Relaxed structures from a DFT study of these cases:
- tetraisopropoxohafnium adsorbed on a full inhibitor layer of (dimethylamino)trimethylsilane (bound by SiMe3(NMe2) + H* → SiC3H9* + C2H7N; 2.5 per nm²) on amorphous HfO2 with 6.7 OH per nm²
- the reaction O-[C3H9Si]* + Hf(OiPr)4 → O-Hf(OiPr)3* + [C3H9Si]OiPr (Hf(OiPr)4 = tetraisopropoxohafnium) at a full inhibitor layer of (dimethylamino)trimethylsilane (bound by SiMe3(NMe2) + H* → SiC3H9* + C2H7N; 2.5 per nm²) on amorphous HfO2 with 6.7 OH per nm²
- the reaction O-H* + Hf(OiPr)4 → O-Hf(OiPr)3* + iPrOH (Hf(OiPr)4 = tetraisopropoxohafnium) at a full inhibitor layer of (dimethylamino)trimethylsilane (bound by SiMe3(NMe2) + H* → SiC3H9* + C2H7N; 2.5 per nm²) on amorphous HfO2 with 6.7 OH per nm²
- tetraisopropoxohafnium adsorbed on a full inhibitor layer of (dimethylamino)trimethylsilane (bound by SiMe3(NMe2) + H* → SiC3H9* + C2H7N; 2.5 per nm²), less one molecule per cell, on amorphous HfO2 with 6.7 OH per nm²
- the reaction O-H* + Hf(OiPr)4 → O-Hf(OiPr)3* + iPrOH (Hf(OiPr)4 = tetraisopropoxohafnium) at a full inhibitor layer of (dimethylamino)trimethylsilane (bound by SiMe3(NMe2) + H* → SiC3H9* + C2H7N; 2.5 per nm²), less one molecule per cell, on amorphous HfO2 with 6.7 OH per nm²
- the reaction O-[C3H9Si]* + Hf(OiPr)4 → O-Hf(OiPr)3* + [C3H9Si]OiPr (Hf(OiPr)4 = tetraisopropoxohafnium) at a full inhibitor layer of (dimethylamino)trimethylsilane (bound by SiMe3(NMe2) + H* → SiC3H9* + C2H7N; 2.5 per nm²), less one molecule per cell, on amorphous HfO2 with 6.7 OH per nm²

They can include metastable forms and reference structures, such as a clean host or a free molecule. Learned potentials proposed many of the starting structures, and made any amorphous part.

A slab (C18H58Hf29O67Si2), relaxed in r2SCAN+rVV10 with the first 49 atoms held:
174
Lattice="11.0452 0 0 -0.3012 10.8186 0 0 0 32.5" pbc="T T F"
H 3.936 6.808 6
O 4.147 7.473 6.655
H 0.503 1.544 7.021
H 2.618 3.776 7.005
O 1.034 0.885 7.479
O 1.971 3.436 7.627
H 6.892 8.544 7.691
O 1.544 9.102 7.869
O 9.528 8.735 8.066
Hf 3.057 7.979 8.209
H 4.377 10.627 8.22
O 2.018 6.307 8.3
O 4.565 9.685 8.312
O 6.901 8.257 8.61
Hf -0.088 9.996 8.559
O 10.165 4.413 8.75
Hf 2.333 1.742 8.914
O 4.261 1.958 8.916
Hf 1.026 4.792 8.981
H 6.879 6.044 8.958
O 9.872 0.572 9.287
O 6.962 5.309 9.578
O 7.571 2.533 9.751
Hf 8.725 8.243 9.782
O 1.72 0.124 9.932
Hf 5.617 9.168 10.042
O 1.548 3.061 10.13
Hf 8.717 4.309 10.109
O 3.958 7.954 10.117
Hf 5.618 2.347 10.356
O 9.403 6.454 10.389
O 10.53 9.066 10.431
O 5.564 0.263 10.567
Hf 8.797 1.012 10.78
O 7.66 9.826 10.836
O 0.983 5.385 10.872
O 5.046 4.194 10.951
O 6.887 7.56 10.973
O 9.74 2.813 11.216
Hf 6.206 5.764 11.69
O 1.466 8.172 11.661
Hf 0.733 10.249 11.7
Hf -0.152 6.857 11.828
Hf 0.517 3.438 11.92
O 7.726 4.499 11.956
O 4.279 2.079 12.061
O 6.846 1.814 12.203
Hf 3.387 7.977 12.179
O 5.192 9.052 12.168
O 9.94 0.183 12.275
O 0.981 1.484 12.339
O 4.176 6.12 12.351
O 10.277 5.041 12.576
O 2.781 10.196 12.572
Hf 5.182 0.309 12.663
Hf 4.051 3.956 12.82
O 9.392 8.103 12.799
Hf 7.376 8.7 12.754
O 2.083 3.992 13.149
O 6.743 6.883 13.471
O 6.714 10.457 13.502
Hf 7.467 3.139 13.587
O 5.8 4.325 13.634
O 0.43 9.9 13.724
O 0.372 6.874 13.905
Hf 10.763 1.064 13.989
O -0.064 3.157 14.18
O 2.994 8.094 14.233
O 8.848 1.762 14.366
Hf 10.227 5.152 14.554
O 4.196 10.805 14.57
Hf 10.137 8.605 14.744
O 8.268 4.722 14.81
Hf 2.245 10.087 14.755
O 6.449 1.868 14.871
O 3.858 2.776 14.937
O 7.907 8.732 14.886
O 1.552 1.213 15.042
H 5.696 4.936 15.032
Hf 1.872 3.332 15.104
Hf 7.877 0.154 15.197
O 3.198 5.193 15.165
Hf 7.44 6.641 15.352
Hf 1.907 6.809 15.358
O 9.605 10.515 15.387
O 9.468 6.824 15.611
O 0.743 5.043 15.776
O 5.804 5.394 15.941
O 0.97 8.619 15.859
Hf 4.894 1.407 15.982
O 3.061 10.807 16.701
O 6.711 0.309 16.875
H 0.42 1.399 17.044
H 10.24 2.671 16.961
Hf 4.115 4.79 16.978
H 8.093 3.507 17.061
O 6.895 7.502 17.145
O 2.392 3.533 17.203
O 2.956 6.641 17.174
H 2.722 0.168 17.397
O 5.02 2.899 17.47
C 10.971 2.187 17.616
H 9.586 7.991 17.645
H 7.556 8.629 17.687
H 10.671 10.2 17.731
H 6.284 7.074 17.754
C 8.048 4.102 17.974
H 7.115 4.667 17.956
H 8.874 4.816 17.973
H 10.829 5.362 17.997
H 2.99 7.174 17.971
H 5.745 2.809 18.137
O 8.164 9.375 18.125
Si 1.189 3.359 18.342
H 10.427 1.691 18.424
C 9.393 8.657 18.493
C 10.555 9.608 18.638
C 0.424 4.994 18.797
O 4.57 5.372 18.839
H 0.42 9.017 18.761
Hf 7.289 0.238 18.887
H 1.19 5.749 18.962
H 3.078 9.516 19.013
O 7.08 2.215 19.084
C 8.085 3.228 19.211
H 9.054 2.727 19.282
H 8.384 7.055 19.516
H 10.42 10.262 19.499
H 4.198 0.961 19.711
H 2.014 1.469 19.694
H 10.883 4.906 19.716
C 9.143 7.811 19.722
O 5.412 10.409 19.747
C 1.945 2.549 19.839
H 2.951 2.927 20.026
H 10.064 7.297 20.008
C 3.128 9.802 20.067
H 5.556 7.947 20.222
C 4.479 0.059 20.27
O 8.68 0.248 20.299
H 2.289 7.077 20.304
H 6.986 4.646 20.385
Si 4.442 5.719 20.438
H 2.142 10.143 20.39
C 7.893 4.053 20.466
H 8.812 8.437 20.55
H 8.734 4.739 20.591
H 1.345 2.717 20.737
H 3.395 8.925 20.657
H 6.685 6.744 20.846
H 5.145 3.362 20.902
C 2.728 6.303 20.935
C 5.648 7.078 20.879
H 2.026 5.469 20.98
H 10.106 2.257 21.306
H 7.822 3.426 21.354
C 4.751 4.19 21.495
C 8.685 0.665 21.646
C 4.645 0.416 21.735
H 10.833 0.713 21.778
H 7.852 1.367 21.814
H 5.427 1.166 21.863
H 2.798 6.718 21.946
H 5.457 7.428 21.899
C 9.989 1.386 21.952
H 3.828 3.854 21.971
H 3.714 0.821 22.138
H 5.475 4.393 22.288
H 7.274 9.743 22.273
H 4.616 10.344 22.307
H 9.029 9.606 22.494
C 8.176 10.286 22.562
H 10.02 1.721 22.992
H 8.073 10.605 23.602

A slab (C18H58Hf29O67Si2), relaxed in r2SCAN+rVV10 with the first 49 atoms held:
174
Lattice="11.0452 0 0 -0.3012 10.8186 0 0 0 32.5" pbc="T T F"
H 3.936 6.808 6
O 4.147 7.473 6.655
H 0.503 1.544 7.021
H 2.618 3.776 7.005
O 1.034 0.885 7.479
O 1.971 3.436 7.627
H 6.892 8.544 7.691
O 1.544 9.102 7.869
O 9.528 8.735 8.066
Hf 3.057 7.979 8.209
H 4.377 10.627 8.22
O 2.018 6.307 8.3
O 4.565 9.685 8.312
O 6.901 8.257 8.61
Hf -0.088 9.996 8.559
O 10.165 4.413 8.75
Hf 2.333 1.742 8.914
O 4.261 1.958 8.916
Hf 1.026 4.792 8.981
H 6.879 6.044 8.958
O 9.872 0.572 9.287
O 6.962 5.309 9.578
O 7.571 2.533 9.751
Hf 8.725 8.243 9.782
O 1.72 0.124 9.932
Hf 5.617 9.168 10.042
O 1.548 3.061 10.13
Hf 8.717 4.309 10.109
O 3.958 7.954 10.117
Hf 5.618 2.347 10.356
O 9.403 6.454 10.389
O 10.53 9.066 10.431
O 5.564 0.263 10.567
Hf 8.797 1.012 10.78
O 7.66 9.826 10.836
O 0.983 5.385 10.872
O 5.046 4.194 10.951
O 6.887 7.56 10.973
O 9.74 2.813 11.216
Hf 6.206 5.764 11.69
O 1.466 8.172 11.661
Hf 0.733 10.249 11.7
Hf -0.152 6.857 11.828
Hf 0.517 3.438 11.92
O 7.726 4.499 11.956
O 4.279 2.079 12.061
O 6.846 1.814 12.203
Hf 3.387 7.977 12.179
O 5.192 9.052 12.168
O 9.966 0.179 12.263
O 0.997 1.494 12.348
O 4.182 6.124 12.351
O 2.785 10.188 12.55
Hf 5.16 0.3 12.63
O 10.287 5.044 12.599
Hf 7.382 8.702 12.744
Hf 4.044 3.951 12.826
O 9.403 8.104 12.792
O 2.073 4.015 13.154
O 6.752 6.895 13.474
O 6.706 10.471 13.483
Hf 7.486 3.151 13.592
O 5.81 4.315 13.62
O 0.444 9.912 13.729
O 0.375 6.886 13.922
Hf 10.786 1.072 13.993
O -0.055 3.164 14.211
O 2.998 8.108 14.24
O 8.859 1.749 14.286
O 4.471 0.051 14.529
Hf 10.233 5.161 14.583
Hf 10.144 8.613 14.744
O 3.866 2.781 14.828
O 8.29 4.71 14.829
O 7.938 8.774 14.847
Hf 2.248 10.084 14.752
O 6.536 1.898 15.035
H 5.781 4.891 14.984
Hf 7.894 0.155 15.146
O 1.566 1.232 15.067
Hf 1.88 3.344 15.11
O 3.228 5.233 15.148
Hf 7.437 6.701 15.374
Hf 1.904 6.82 15.373
O 9.619 10.534 15.39
O 9.471 6.853 15.634
O 0.761 5.049 15.814
Hf 4.844 1.435 15.945
O 5.875 5.349 15.899
O 0.984 8.639 15.866
O 6.489 0.015 16.696
O 3.089 10.766 16.692
Hf 4.183 4.876 16.931
O 6.69 7.661 16.976
H 6.045 9.934 17.034
H 10.619 2.793 17.089
O 2.561 3.491 17.161
O 2.917 6.623 17.21
H 0.368 1.229 17.338
H 2.773 0.022 17.426
O 5.112 2.964 17.414
H 6.139 7.141 17.572
H 8.519 9.114 17.733
C 0.12 2.178 17.816
H 6.004 3.071 17.766
H -0.126 9.932 17.937
H 2.936 7.179 17.992
H 8.111 2.768 18.197
H 10.486 7.528 18.2
H 8.644 10.803 18.287
Si 1.609 3.089 18.471
C 8.868 9.763 18.539
H 10.466 1.975 18.631
H 0.445 5.252 18.629
O 4.922 5.558 18.657
C 10.352 9.59 18.813
H 7.187 4.135 18.897
H 3.2 1.272 19.083
C 8.01 3.432 19.064
H 8.928 4.017 19.141
C 10.715 8.14 19.076
H 4.304 8.532 19.239
C 1.034 4.645 19.321
H 0.736 8.05 19.293
H 6.711 1.004 19.383
H 8.29 9.496 19.433
H 7.306 7.26 19.528
C 2.658 2.058 19.615
H 1.867 5.257 19.676
H 10.153 7.754 19.931
O 10.73 10.394 19.922
H 5.66 2.279 20.018
H 3.413 2.695 20.084
Si 5.073 6.318 20.098
H 2.969 7.685 20.053
C 4.045 7.888 20.087
C 6.568 1.705 20.211
H 0.407 4.402 20.185
C 7.774 2.621 20.33
H 2.071 1.586 20.404
C 6.86 6.775 20.4
O 8.92 1.86 20.629
H 7.466 5.898 20.64
H 4.218 8.474 20.995
H 6.43 1.134 21.13
H 7.611 3.321 21.163
H 6.936 7.47 21.242
Hf 10.189 0.603 21.335
H 3.429 4.949 21.385
H 5.05 4.256 21.475
C 4.49 5.196 21.476
H 1.684 3.255 22.02
O 0.546 1.582 22.228
H 9.176 7.597 22.232
H 10.355 3.917 22.383
H 4.638 5.665 22.452
O 9.011 10.221 22.557
C 1.085 2.755 22.795
H 10.7 8.186 22.91
C 9.649 7.985 23.134
C -0.033 3.692 23.226
H 2.787 1.706 23.594
H 0.371 4.632 23.607
C 8.965 9.264 23.589
H 7.906 9.05 23.792
C 2.004 2.381 23.944
H 9.6 7.218 23.91
H 10.415 3.226 24.014
H 2.476 3.27 24.368
H 10.655 10.064 24.65
H 1.437 1.877 24.73
C 9.604 9.835 24.844
H 9.102 10.757 25.143
H 9.55 9.124 25.671

A slab (C18H58Hf29O67Si2), relaxed in r2SCAN+rVV10 with the first 49 atoms held:
174
Lattice="11.0452 0 0 -0.3012 10.8186 0 0 0 32.5" pbc="T T F"
H 3.936 6.808 6
O 4.147 7.473 6.655
H 0.503 1.544 7.021
H 2.618 3.776 7.005
O 1.034 0.885 7.479
O 1.971 3.436 7.627
H 6.892 8.544 7.691
O 1.544 9.102 7.869
O 9.528 8.735 8.066
Hf 3.057 7.979 8.209
H 4.377 10.627 8.22
O 2.018 6.307 8.3
O 4.565 9.685 8.312
O 6.901 8.257 8.61
Hf -0.088 9.996 8.559
O 10.165 4.413 8.75
Hf 2.333 1.742 8.914
O 4.261 1.958 8.916
Hf 1.026 4.792 8.981
H 6.879 6.044 8.958
O 9.872 0.572 9.287
O 6.962 5.309 9.578
O 7.571 2.533 9.751
Hf 8.725 8.243 9.782
O 1.72 0.124 9.932
Hf 5.617 9.168 10.042
O 1.548 3.061 10.13
Hf 8.717 4.309 10.109
O 3.958 7.954 10.117
Hf 5.618 2.347 10.356
O 9.403 6.454 10.389
O 10.53 9.066 10.431
O 5.564 0.263 10.567
Hf 8.797 1.012 10.78
O 7.66 9.826 10.836
O 0.983 5.385 10.872
O 5.046 4.194 10.951
O 6.887 7.56 10.973
O 9.74 2.813 11.216
Hf 6.206 5.764 11.69
O 1.466 8.172 11.661
Hf 0.733 10.249 11.7
Hf -0.152 6.857 11.828
Hf 0.517 3.438 11.92
O 7.726 4.499 11.956
O 4.279 2.079 12.061
O 6.846 1.814 12.203
Hf 3.387 7.977 12.179
O 5.192 9.052 12.168
O 9.958 0.168 12.264
O 0.985 1.482 12.342
O 4.176 6.113 12.336
O 2.792 10.176 12.542
Hf 5.158 0.299 12.63
O 10.293 5.041 12.593
Hf 7.387 8.702 12.743
Hf 4.035 3.988 12.787
O 9.406 8.098 12.785
O 2.088 3.902 13.158
O 6.747 6.889 13.474
O 6.694 10.464 13.486
Hf 7.485 3.133 13.608
O 5.789 4.272 13.607
O 0.448 9.91 13.73
O 0.381 6.883 13.917
Hf 10.791 1.07 13.992
O -0.066 3.162 14.221
O 3.013 8.108 14.238
O 8.863 1.733 14.263
O 4.429 0.126 14.518
Hf 10.22 5.162 14.576
Hf 10.152 8.598 14.745
O 8.278 4.7 14.807
O 7.951 8.775 14.832
Hf 2.248 10.075 14.753
H 5.785 4.883 14.924
O 3.204 5.203 15.049
Hf 7.91 0.139 15.141
O 1.568 1.234 15.08
O 6.563 1.878 15.084
O 3.911 2.861 15.187
Hf 1.863 3.342 15.151
Hf 7.406 6.703 15.378
Hf 1.929 6.801 15.38
O 9.634 10.53 15.399
O 9.447 6.845 15.618
O 0.75 5.067 15.8
O 5.868 5.319 15.851
O 0.994 8.616 15.858
Hf 4.91 1.337 16.046
O 3.102 10.684 16.699
O 6.195 10.697 16.661
Hf 4.188 4.682 16.826
O 6.531 7.756 16.866
H 6.091 9.754 16.906
H 10.978 1.769 17.189
O 2.375 3.567 17.236
O 3.024 6.503 17.162
H 10.149 3.337 17.269
H 5.915 7.273 17.431
H 2.493 10.731 17.442
O 5 2.775 17.581
H 7.808 4.38 17.579
H 9.742 8.579 17.58
C 10.767 2.631 17.829
H 0.142 10.567 17.757
H 3.095 6.967 18
H 8.647 10.799 18.035
H 8.259 6.04 18.075
C 7.931 5.057 18.43
H 0.48 5.77 18.442
H 5.383 2.796 18.462
Si 1.286 3.435 18.477
O 5.038 5.384 18.525
H 0.944 9.158 18.463
C 9.844 9.08 18.554
C 0.109 9.85 18.58
H 10.161 2.265 18.665
H 7.72 9.434 18.69
C 8.653 9.993 18.773
H 8.751 4.676 19.046
C 0.876 5.098 19.207
H 2.972 8.793 19.186
H 2.382 1.383 19.354
Si 6.372 5.198 19.457
O 9.852 8.065 19.538
H 0.207 10.389 19.53
H 1.744 5.571 19.673
C 2.076 2.345 19.774
H 8.716 10.446 19.766
H 6.481 2.703 19.973
H 0.108 4.984 19.977
H 3.745 7.382 19.964
H 6.653 7.578 20.076
C 3.514 8.446 20.07
H 4.461 8.989 20.117
H 2.969 2.824 20.185
C 6.233 3.631 20.501
H 1.394 2.142 20.604
C 6.585 6.637 20.627
H 5.242 3.517 20.949
H 7.526 6.511 21.173
O 1.461 8.005 21.231
H 6.953 3.692 21.323
Hf 10.594 7.77 21.3
C 2.691 8.683 21.329
H 5.775 6.718 21.355
H 2.486 9.761 21.416
H 9.579 4.115 21.538
H 7.562 10.373 21.891
O 10.026 6.052 21.973
H 9.151 0.746 22.146
H 0.955 4.294 22.117
C 9.899 4.721 22.402
O 9.901 9.161 22.43
H 3.609 7.143 22.516
C 8.504 0.021 22.644
C 3.425 8.219 22.577
H 4.384 8.731 22.681
C 0.196 4.201 22.895
H 7.888 5.054 23.121
H 0.124 3.151 23.187
H 7.536 8.231 23.265
C 9.032 9.777 23.35
H 7.87 0.553 23.357
C 8.829 4.633 23.478
H 2.825 8.415 23.467
H 8.658 3.594 23.77
H 0.521 4.782 23.762
C 8.155 8.729 24.017
H 9.653 10.264 24.115
H 9.142 5.195 24.361
H 8.77 7.974 24.508
H 7.499 9.184 24.762

A slab (C18H58Hf29O67Si2), relaxed in r2SCAN+rVV10 with the first 49 atoms held:
174
Lattice="11.0452 0 0 -0.3012 10.8186 0 0 0 32.5" pbc="T T F"
H 3.936 6.808 6
O 4.147 7.473 6.655
H 0.503 1.544 7.021
H 2.618 3.776 7.005
O 1.034 0.885 7.479
O 1.971 3.436 7.627
H 6.892 8.544 7.691
O 1.544 9.102 7.869
O 9.528 8.735 8.066
Hf 3.057 7.979 8.209
H 4.377 10.627 8.22
O 2.018 6.307 8.3
O 4.565 9.685 8.312
O 6.901 8.257 8.61
Hf -0.088 9.996 8.559
O 10.165 4.413 8.75
Hf 2.333 1.742 8.914
O 4.261 1.958 8.916
Hf 1.026 4.792 8.981
H 6.879 6.044 8.958
O 9.872 0.572 9.287
O 6.962 5.309 9.578
O 7.571 2.533 9.751
Hf 8.725 8.243 9.782
O 1.72 0.124 9.932
Hf 5.617 9.168 10.042
O 1.548 3.061 10.13
Hf 8.717 4.309 10.109
O 3.958 7.954 10.117
Hf 5.618 2.347 10.356
O 9.403 6.454 10.389
O 10.53 9.066 10.431
O 5.564 0.263 10.567
Hf 8.797 1.012 10.78
O 7.66 9.826 10.836
O 0.983 5.385 10.872
O 5.046 4.194 10.951
O 6.887 7.56 10.973
O 9.74 2.813 11.216
Hf 6.206 5.764 11.69
O 1.466 8.172 11.661
Hf 0.733 10.249 11.7
Hf -0.152 6.857 11.828
Hf 0.517 3.438 11.92
O 7.726 4.499 11.956
O 4.279 2.079 12.061
O 6.846 1.814 12.203
Hf 3.387 7.977 12.179
O 5.192 9.052 12.168
O 9.958 0.168 12.265
O 0.985 1.482 12.342
O 4.177 6.114 12.342
O 2.79 10.18 12.545
Hf 5.16 0.3 12.63
O 10.293 5.039 12.594
Hf 7.386 8.703 12.74
Hf 4.04 3.983 12.801
O 9.405 8.097 12.785
O 2.087 3.914 13.158
O 6.744 6.891 13.469
O 6.697 10.464 13.484
Hf 7.486 3.135 13.604
O 5.795 4.278 13.619
O 0.448 9.908 13.73
O 0.379 6.883 13.915
Hf 10.791 1.068 13.992
O -0.064 3.16 14.22
O 3.009 8.111 14.236
O 8.866 1.736 14.265
O 4.44 0.116 14.521
Hf 10.224 5.157 14.577
Hf 10.15 8.602 14.744
O 8.281 4.703 14.814
O 7.951 8.772 14.831
Hf 2.25 10.082 14.754
H 5.798 4.88 14.956
Hf 7.914 0.14 15.139
O 1.571 1.23 15.074
O 6.562 1.874 15.07
O 3.906 2.847 15.135
Hf 1.863 3.337 15.147
O 3.207 5.209 15.054
Hf 7.419 6.701 15.367
Hf 1.922 6.804 15.367
O 9.633 10.528 15.401
O 9.455 6.843 15.622
O 0.751 5.064 15.802
O 5.878 5.328 15.876
O 0.987 8.62 15.863
Hf 4.909 1.355 16.034
O 3.116 10.688 16.695
O 6.229 10.723 16.684
Hf 4.176 4.711 16.834
O 6.612 7.711 16.915
H 6.117 9.792 16.958
H 0.013 1.665 17.228
O 2.405 3.554 17.218
O 2.994 6.536 17.151
H 10.23 3.235 17.345
H 5.963 7.234 17.447
O 5.052 2.826 17.543
H 2.542 10.679 17.466
H 10.044 8.015 17.81
C 10.858 2.519 17.884
H 3.061 6.967 18.005
H -0.075 10.347 17.95
H 5.645 2.899 18.294
H 1.487 8.526 18.325
H 8.816 9.192 18.315
Si 1.386 3.314 18.511
O 4.886 5.409 18.568
H 0.518 5.626 18.609
C 9.755 8.711 18.602
H 10.28 2.132 18.729
H 8.009 5.73 18.713
C -0.2 9.738 18.856
H 2.669 1.311 19.176
H 7.267 1.309 19.244
H 7.639 4.076 19.213
C 1.129 9.079 19.194
C 0.969 4.938 19.329
C 7.578 5.126 19.519
H 9.577 8.125 19.512
H 1.869 9.832 19.477
H 6.342 8.064 19.557
H 5.548 1.137 19.69
C 2.296 2.199 19.694
H 6.314 10.547 19.678
H 1.852 5.419 19.76
C 6.565 0.796 19.905
Si 5.818 5.661 19.881
O 10.46 10.598 19.908
H 1.01 8.393 20.038
H 3.162 2.724 20.108
H 0.249 4.778 20.138
C 5.795 7.483 20.306
H 4.769 7.863 20.345
H 8.221 5.244 20.396
H 1.664 1.869 20.521
H 5.134 3.599 21.101
C 5.149 4.67 21.322
H 6.255 7.679 21.277
C 6.915 1.035 21.363
O 8.221 0.583 21.616
H 6.895 2.117 21.565
H 4.126 4.967 21.569
H -0.087 7.017 21.631
Hf 10.064 0.06 21.679
H 8.47 7.2 21.945
H 4.924 0.715 22.143
H 5.646 10.085 22.11
H 1.344 3.849 22.162
H 5.763 4.812 22.216
C 5.939 0.342 22.299
O 0.044 1.508 22.458
H 9.867 3.898 22.478
C 0.065 7.176 22.702
O 9.956 9.273 22.71
H 1.011 7.701 22.844
C 8.619 7.316 23.022
H 2.318 2.679 23.065
C 1.446 3.333 23.12
H 0.132 6.2 23.185
H 6.217 0.516 23.34
C 9.959 7.986 23.276
C 0.193 2.527 23.42
C 9.991 3.399 23.444
H 7.804 7.922 23.42
H 8.58 6.326 23.483
H 9.102 2.793 23.633
H 1.621 4.08 23.898
H 10.063 4.162 24.222
H 0.31 2.052 24.406
H 10.106 8.099 24.359

A slab (C18H58Hf29O67Si2), relaxed in r2SCAN+rVV10 with the first 49 atoms held:
174
Lattice="11.0452 0 0 -0.3012 10.8186 0 0 0 32.5" pbc="T T F"
H 3.936 6.808 6
O 4.147 7.473 6.655
H 0.503 1.544 7.021
H 2.618 3.776 7.005
O 1.034 0.885 7.479
O 1.971 3.436 7.627
H 6.892 8.544 7.691
O 1.544 9.102 7.869
O 9.528 8.735 8.066
Hf 3.057 7.979 8.209
H 4.377 10.627 8.22
O 2.018 6.307 8.3
O 4.565 9.685 8.312
O 6.901 8.257 8.61
Hf -0.088 9.996 8.559
O 10.165 4.413 8.75
Hf 2.333 1.742 8.914
O 4.261 1.958 8.916
Hf 1.026 4.792 8.981
H 6.879 6.044 8.958
O 9.872 0.572 9.287
O 6.962 5.309 9.578
O 7.571 2.533 9.751
Hf 8.725 8.243 9.782
O 1.72 0.124 9.932
Hf 5.617 9.168 10.042
O 1.548 3.061 10.13
Hf 8.717 4.309 10.109
O 3.958 7.954 10.117
Hf 5.618 2.347 10.356
O 9.403 6.454 10.389
O 10.53 9.066 10.431
O 5.564 0.263 10.567
Hf 8.797 1.012 10.78
O 7.66 9.826 10.836
O 0.983 5.385 10.872
O 5.046 4.194 10.951
O 6.887 7.56 10.973
O 9.74 2.813 11.216
Hf 6.206 5.764 11.69
O 1.466 8.172 11.661
Hf 0.733 10.249 11.7
Hf -0.152 6.857 11.828
Hf 0.517 3.438 11.92
O 7.726 4.499 11.956
O 4.279 2.079 12.061
O 6.846 1.814 12.203
Hf 3.387 7.977 12.179
O 5.192 9.052 12.168
O 9.944 0.182 12.265
O 0.983 1.486 12.331
O 4.183 6.124 12.356
O 10.27 5.046 12.582
O 2.774 10.193 12.57
Hf 5.198 0.314 12.66
Hf 4.056 3.948 12.828
O 9.39 8.102 12.801
Hf 7.376 8.695 12.76
O 2.082 4.025 13.144
O 6.751 6.882 13.487
O 6.726 10.46 13.509
Hf 7.465 3.15 13.592
O 5.801 4.333 13.651
O 0.423 9.889 13.715
O 0.37 6.872 13.913
Hf 10.746 1.062 13.972
O -0.065 3.159 14.156
O 2.993 8.082 14.233
O 8.836 1.761 14.365
Hf 10.215 5.151 14.562
O 4.197 10.769 14.56
Hf 10.13 8.604 14.74
Hf 2.235 10.079 14.73
O 6.439 1.857 14.853
O 3.838 2.754 14.853
O 8.266 4.7 14.858
O 7.907 8.743 14.892
O 1.545 1.206 15.012
Hf 1.867 3.325 15.077
H 5.681 4.95 15.109
Hf 7.864 0.159 15.213
O 3.201 5.18 15.207
Hf 7.422 6.651 15.389
Hf 1.905 6.802 15.355
O 9.604 10.517 15.357
O 9.456 6.827 15.618
O 0.739 5.035 15.781
Hf 4.868 1.402 15.934
O 0.976 8.613 15.86
O 5.792 5.411 16.008
O 3.29 0.052 16.673
H 0.252 1.663 16.665
O 6.566 0.257 16.843
H 10.086 2.954 16.811
Hf 4.087 4.797 17.033
O 2.407 3.47 17.188
O 2.958 6.651 17.193
O 6.901 7.564 17.162
H 7.516 8.31 17.229
H 2.582 0.347 17.256
C 10.83 2.37 17.358
O 5.091 2.913 17.413
H 7.808 4.402 17.515
H 9.831 8.47 17.494
H 0.107 10.513 17.813
H 5.95 2.886 17.877
H 2.825 7.098 18.031
H 3.93 9.376 18.025
H 10.293 1.736 18.066
H -0.008 5.55 18.119
O 8.59 9.97 18.101
Si 1.119 3.344 18.245
H 5.986 8.432 18.231
C 9.668 9.084 18.391
C 7.789 4.504 18.604
O 7.612 2.113 18.737
C -0.118 9.874 18.666
Hf 7.381 0.139 18.773
H 0.724 9.193 18.812
H 4.871 0.77 18.913
H 9.362 3.144 18.89
H 6.761 4.711 18.909
C 0.542 4.998 18.884
H 8.396 5.369 18.879
O 5.776 9.141 18.92
O 4.271 5.126 19.005
C 4.353 9.409 19.031
C 8.334 3.238 19.232
H 1.393 5.602 19.206
H 8.382 7.608 19.305
H 1.712 1.234 19.367
C 9.294 8.162 19.538
H 3.902 7.379 19.575
H -0.252 10.484 19.565
C 4.21 10.806 19.596
C 1.66 2.281 19.673
H 10.098 7.445 19.721
H 3.462 0.226 19.762
H -0.107 4.859 19.754
C 3.699 8.389 19.931
H 2.64 2.579 20.037
H 2.618 8.55 19.958
H 5.523 2.697 20.419
H 9.123 8.745 20.444
H 0.947 2.34 20.502
H 6.029 6.964 20.519
H 5.025 0.075 20.556
Si 4.494 4.982 20.619
C 8.396 3.267 20.75
O 7.314 10.813 20.696
H 4.08 8.461 20.952
H 8.878 2.361 21.12
H 8.986 4.128 21.078
C 4.908 3.225 21.151
H 7.411 3.336 21.201
H 6.851 5.569 21.201
C 5.899 6.101 21.175
H 4.018 2.626 21.344
H 2.131 4.716 21.352
H 2.562 6.425 21.388
C 2.937 5.418 21.574
C 7.647 0.016 22.097
H 9.716 0.662 22.112
H 5.468 3.261 22.091
H 5.708 6.476 22.185
H 6.865 8.747 22.289
H 7.231 0.979 22.434
H 9.193 9.745 22.367
H 5.453 9.809 22.366
H 3.149 5.338 22.645
C 8.783 10.732 22.592
C 6.498 9.705 22.663
H 9.131 0.064 23.672
H 6.541 9.697 23.754
